Calculated properties

According to HSE06, Rb$_{2}$CdSeSO$_{6}$ (space group R$\bar{3}$m, rhombohedral) has a calculated minimum direct energy gap of 5.133 eV.
According to vdW-DF-C09, GaBP$_{2}$ (space group P3m1, trigonal) (remark: without LO-TO splitting) has a top zone-centre optical mode of 708 1/cm.